Calculated properties

At the MACE-MPA-0 (machine-learned potential) level, BaSiN2 (#122) shows an E_f of -1.07 eV per atom.
At the r²SCAN+D3(BJ) level, C2H9N4O4Sb (#9) shows a hole effective mass (harmonic mean over directions) of 2.675 m_e.